Ni(acac) adsorbed on Ni/Si-terminated NiSi(111) (acac: acetylacetonate) was studied in rev-vdW-DF2 (remark: this method missed its lab check), where its formation energy (against Ni(s), CH4(g), H2O(g) and H2(g)) equals 2.93 eV.
Rh2Si in Pnma was studied in RPBE (remark: not checked against measurements), where its ballistic conductance per area (across the (111) plane) equals 0.511 ×10¹⁵ S/m² and its ballistic conductance per area (mean over all planes) equals 0.535 ×10¹⁵ S/m².
Within optB88-vdW//rev-vdW-DF2, NH adlayer on the Si-terminated CoSi2 (111) facet (1.12 nm² surface supercell) (remark: not checked against measurements; the surface itself rearranges; lies above a mixture of thinner and denser layers in rev-vdW-DF2) is found to have a mean formation energy per adsorbate (5.4 per nm², against NH3(g) and H2(g)) of -0.04 eV, a mean formation energy per adsorbate (8.1 per nm², against NH3(g) and H2(g)) of -0.07 eV and a mean formation energy per adsorbate (14.3 per nm², against NH3(g) and H2(g)) of 0.08 eV.
The reaction N-ZrCl3* + NH3 → N-ZrCl2(NH2)* + HCl (co-reactant's ligand exchange; following N-H* + ZrCl4 → N-ZrCl3* + HCl; the grafted Zr is bonded to one N and three NH2 of the surface) on β-Si3N4(0001) substrate with reactive-site densities of 6.0 NH2/nm² and 6.0 NH/nm² (surface cell area 1.50 nm²) was studied in transition-state theory on HSE06-D3(BJ)//r²SCAN+rVV10 (remark: r2SCAN+rVV10 missed its lab check on barriers; the products lie above the transition state; the saddle may be that of another motion), where its log10 of the rate of crossing the barrier in s⁻¹ (from the gas at 1 Torr, per free site, 100 °C) equals -8.2, its log10 of the rate of crossing the barrier in s⁻¹ (from the gas at 1 Torr, per free site, 200 °C) equals -5.7, its log10 of the rate of crossing the barrier in s⁻¹ (from the gas at 1 Torr, per free site, 300 °C) equals -4.0, its log10 of the rate of crossing the barrier in s⁻¹ (from the gas at 1 Torr, per free site, 400 °C) equals -2.8, its log10 of the rate constant of crossing the barrier in s⁻¹ (from the adsorbed state, 100 °C) equals -4.7 and its log10 of the rate constant of crossing the barrier in s⁻¹ (from the adsorbed state, 200 °C) equals -1.0.
Within GGA-PBEsol, rutile TiO2 with 2 Ga for Ti and 2 Cl for O in 8 formula units (lowest arrangement found, stress-free, space group Cm, the ideal rutile cell's axes a ≤ b, single domain at 0 K and fixed strain) (remark: the same calculation in r2SCAN+rVV10 missed its lab check; the cell is polar, so this may be a frozen ferroelectric's response; undoped rutile TiO2 comes out much too soft) is found to have a permittivity between fields of ±1 MV/cm (along c) of 44.7, a polarization induced by 1 MV/cm (along c, in the stiffer sense) of 3.87 μC/cm², an energy density stored at 1 MV/cm (along c, in the stiffer sense) of 1.93 J/cm³, a polarization induced by 1 MV/cm (along c, in the softer sense) of 3.88 μC/cm² and an energy density stored at 1 MV/cm (along c, in the softer sense) of 1.93 J/cm³.
The reaction Hf-O + H2 → Hf-H + H-O of one molecule with one Hf-O bond in vitreous HfSiO4 (at one 2.07 Å bond picked as typical, with the attacked Hf bonded to 6 O, and the leaving O to 1 Si and 2 Hf at angles of 100° and 141° to the bond, with the molecule beside it, before it reacts) was studied in r²SCAN+rVV10 (remark: a learned potential made the glass), where its Bader charge of the attacked Hf equals 2.69 e, its Bader charge of the leaving O equals -1.43 e, its Bader charge of the molecule's attacking H equals -0.04 e and its Bader charge of the transferred H equals 0.04 e.
O migration by the vacancy mechanism in zinc-blende ZnS in F-43m (path: the lowest for long-range travel, on S's site, paired with a vacancy of S, charge 0) was studied in r²SCAN (remark: not checked against measurements), where its migration barrier equals 2.77 eV.
a regular O atom near the interface of amorphous Al2O3 on amorphous In3GaZn2O8 (4.2 Å into the amorphous In3GaZn2O8 from interface 2, total charge +1, reaction: O-H → H on another O, sought towards the channel's middle) was studied in HSE (remark: one path at one site in one model; not checked against measurements), where its forward barrier equals 0.21 eV.
Within r²SCAN on HSE06 geometries, aluminum on the hafnium site in m-HfO2 (charge 0, spin 1/2, about C1 symmetry, nucleus: O with 1 Al at 1.93 Å and 2 Hf at 2.02 to 2.04 Å, 2.66 Å from the atom with the most spin) (remark: a lower, rearranged state exists; in a test radical the isotropic part was over 25% off the all-electron value) is found to have an isotropic ¹⁷O hyperfine coupling a of -4.13 MHz and an axial ¹⁷O hyperfine coupling b (A∥ = a + 2b) of -6.03 MHz.
The reaction Si-C + H2O → Si-OH + H-C of one molecule with one Si-C bond in amorphous Si46N32C26H28 (SiCN:H, [H] = 21 at.%) (mean of representative bonds, n = 3) was studied in PBE0-D3(BJ) on r²SCAN+rVV10 geometries (remark: barely checked against measurements; the glass is a bond-switching model; this glass's gap and easiest reactions may be those of defects; probably about 0.2 eV too low, to judge by coupled cluster on molecules; many such bonds gave no path; at some sites it includes the molecule's move from another atom, where it may react more easily), where its activation barrier (from the molecule's lowest state beside the bond) equals 1.41 eV.
the dissociative attachment process e + InF(OH) → F + In(OH)⁻ in the gas phase was studied in B2GP-PLYP-D3(BJ)//ωB97X-D3(BJ) (remark: not checked against measurements), where its thermochemical threshold energy at 0 K equals 2.72 eV.
Within scalar-relativistic PBE0, an isolated Fe⁰–Os⁰ atom pair (lowest electronic state found, head-on collision, vs. center-of-mass energy) (remark: not checked against measurements; lacks spin-orbit coupling, which matters here) is found to have a distance of closest approach (at 1 eV) of 1.739 Å, a distance of closest approach (at 3 eV) of 1.633 Å, a distance of closest approach (at 10 eV) of 1.452 Å, a distance of closest approach (at 30 eV) of 1.269 Å and a distance of closest approach (at 100 eV) of 1.052 Å.
CaNi2As2 in I4/mmm (r2SCAN structure) was studied in r²SCAN, where its product ρλ of resistivity and mean free path (constant mean free path, along a) equals 14.6 ×10⁻¹⁶ Ω m², its product ρλ of resistivity and mean free path (constant mean free path, along c) equals 9.34 ×10⁻¹⁶ Ω m² and its product ρλ of resistivity and mean free path (constant mean free path, from the conductivity's mean over directions) equals 12.3 ×10⁻¹⁶ Ω m².
Within harmonic transition-state theory on rev-vdW-DF2, the surface reaction Mo(OH)Cl2(ads) → MoCl2(ads) + OH(ads) on Mo/N-terminated β-Mo2N(001) (remark: this method missed its lab check on barriers) is found to have a log10 of the forward rate constant in s⁻¹ (200 °C) of 6.7, a log10 of the forward rate constant in s⁻¹ (300 °C) of 7.8, a log10 of the forward rate constant in s⁻¹ (400 °C) of 8.6 and a log10 of the backward rate constant in s⁻¹ (300 °C, per site at unit coverages) of 9.6.
CHCHCH/RhSi(011) (MnP-type, Si-terminated, axes b < a < c) was studied in r²SCAN+rVV10//rev-vdW-DF2 (remark: the same calculation in rev-vdW-DF2 missed its lab check), where its formation energy (against CH4(g) and H2(g)) equals 3.37 eV.
Within HSE06-D3(BJ)//r²SCAN+rVV10, the reaction O-H* + MoF6 → O-MoF5* + HF at a full inhibitor layer of butylphosphonic acid (bound by BuPO3H2 + OH* → PC4H10O3* + H2O; 5.4 per nm²) on amorphous Al2O3 film surface with an areal OH density of 7.2/nm² (1.11 nm² surface unit cell) (remark: not checked against measurements; from a constrained structure, not a true saddle; one patch of a glass that a learned potential made; the reference layer relaxed to a lower form; the slab has a lower form) is found to have a transition-state energy (relative to the separated reactants) of 5.06 eV, an activation barrier (from the adsorbed state) of 5.43 eV and a shift of the transition-state energy by the inhibitor (inhibited less uninhibited surface, each at its best site) of 6.32 eV.
thermal ALD of Rh on Rh(111) using sequential exposures to Rh(acac)(CO)2, O2 and NH3 (doses: 10 Pa for 2 s then 100 Pa for 10 s then 100 Pa for 10 s, with 5 s purges, acac: acetylacetonate) was studied in a mean-field microkinetic model on RPBE//rev-vdW-DF2 (worse than guessing on published processes) (remark: this model missed its lab check; depends on steps whose barriers are unknown; the model has no sink for the precursor's carbon, so any that stays limits growth), where its lowest temperature of the ALD window (scanned from 50 to 400 °C) equals 225 °C.
P21/c Hf0.5Zr0.5O2 with 6.25% of the cations replaced by Yb, charge-balanced by O vacancies at 1.56% site concentration (fully relaxed, single Hf15Zr15Yb2O63 SQS) was studied in HSE (remark: not checked against measurements; 4f levels left out), where its calculated band gap (counting any defect levels) equals 4.98 eV.
Within HSE, a Si atom (bonded to 4 O at 1.59 to 1.78 Å; 1.7 Å from the defect's centre; 4.7 Å into the amorphous Si4O5N2 from the interface) at an N vacancy (charge +1; 3.7 Å into the amorphous Si4O5N2 from the interface) in a stack of Si4O5N2/Si(001) (remark: one small model of the interface; atoms move off their sites) is found to have an intrinsic-atomic-orbital (IAO) charge of Si (ground state) of 1.83 e.
Within LDA, polar orthorhombic (Pca21) HfO2 with Ba on 3.12% of the cation sites and compensating vacancies on 1.56% of the O sites ((001) film at +2% biaxial strain, one quasi-random Hf31BaO63 cell) (remark: not checked against measurements) is found to have a mean static permittivity (at fixed strain) of 23.7, a static permittivity normal to the film (at fixed strain) of 23.6, a mean optical permittivity of 5.13, a static permittivity along the long axis a (at fixed strain) of 21.2, a static permittivity along b (at fixed strain) of 26.2 and a static permittivity along the polar axis c (at fixed strain) of 23.6.
The removal of one surface atom as Cu(g) on Cu(110) + 11.2 N/nm² (adsorbed on the bare surface) (surface unit cell of 0.72 nm²) was studied in r²SCAN+rVV10 (remark: not checked against measurements; a rebuilt layer, which a real surface needn't reach; an upper bound), where its removal energy (at the easiest site found, with any ligands taken from the surface) equals 4.48 eV.
Within HSE, gadolinium and niobium co-doped ZrO2, monoclinic P21/c polymorph, 3.12% and 3.12% of cation sites respectively (fully relaxed, single Zr30GdNbO64 SQS) is found to have a mean static permittivity (at fixed strain) of 19.8, a lowest principal static permittivity (at fixed strain) of 16.4, a middle principal static permittivity (at fixed strain) of 20.5 and a highest principal static permittivity (at fixed strain) of 22.3.
Within ωB97M-V//ωB97X-D3(BJ), the gas-phase dissociative ionization e⁻ + MgCl(SMe) → Mg(SMe) + Cl⁺ + 2 e⁻ (remark: not checked against measurements) is found to have a thermochemical threshold energy at 0 K of 17.82 eV.
Within DD-RSH-CAM, palladium on the silicon site in sinoite (Si2ON2) (remark: a further charge may be stable) is found to have a lowest stable charge of -4 e.